Cs2RbBiF6 [Fm-3m], on the lattice of Cs2RbYF6
functional: PET-MAD-S 1.6 (machine-learned potential)
lowest zone-center optical phonon frequency (negative if imaginary): -88.37 cm^-1

Ti2ScKO6 [P4/mmm]
functional: PET-OMat-S (machine-learned potential)
lowest zone-center optical phonon frequency (negative if imaginary): -252.9 cm^-1

TiAu3Al8 [C222]
functional: EAM (force field)
lowest zone-center optical phonon frequency (negative if imaginary): -36.32 cm^-1

Pt2SnS6 [P-31m], +1% isotropic strain within the (0001) plane
functional: PBE+D3(BJ)
lowest zone-center optical phonon frequency (negative if imaginary): 82.18 cm^-1

Si2GeSn [P-4m2], uniaxial strain ∥ [001]: -3%
functional: LDA
lowest zone-center optical phonon frequency (negative if imaginary): 69.12 cm^-1

TiSi [Cmmm], -1.2% biaxial strain in the (100) plane
functional: PET-OMAD-S (machine-learned potential)
lowest zone-center optical phonon frequency (negative if imaginary): 210.6 cm^-1

W3Ta5C8 [R-3m]
functional: MACE-MPA-0 (machine-learned potential)
lowest zone-center optical phonon frequency (negative if imaginary): -57.20 cm^-1

AlGaP2 [R3m]
functional: GFN1-xTB (tight binding)
lowest zone-center optical phonon frequency (negative if imaginary): 66.33 cm^-1

Zn3S2Te [I-4m2], -4.5% biaxial strain in (001), no Poisson relaxation
functional: SevenNet-0 (machine-learned potential)
lowest zone-center optical phonon frequency (negative if imaginary): 36.78 cm^-1

GaInSb2 [P3m1], -3% isotropic strain within the (0001) plane
functional: LDA
lowest zone-center optical phonon frequency (negative if imaginary): 29.75 cm^-1

SnO, two-dimensional crystal, in-plane ε_xx = ε_yy = -0.8%
functional: PBEsol
lowest zone-center optical phonon frequency (negative if imaginary): 94.96 cm^-1

LaAsO4 [I41/amd]
functional: PET-OMat-S+D3(BJ) (machine-learned potential)
lowest zone-center optical phonon frequency (negative if imaginary): 86.55 cm^-1

AgHf2 [I4/mmm]
functional: AM05
lowest zone-center optical phonon frequency (negative if imaginary): 113.5 cm^-1

InAlS3 [P63/mmc], at 6 GPa
functional: PBE
lowest zone-center optical phonon frequency (negative if imaginary): 43.32 cm^-1
average electronic part of the relative permittivity: 7.313
directionally averaged long-wavelength refractive index: 2.704

CrLi2Se2 [P-4m2]
functional: PBEsol
lowest zone-center optical phonon frequency (negative if imaginary): 98.06 cm^-1

Zn2SeTe [P-4m2], uniaxial strain ∥ [110]: +1%
functional: Stillinger-Weber (force field)
lowest zone-center optical phonon frequency (negative if imaginary): 107.6 cm^-1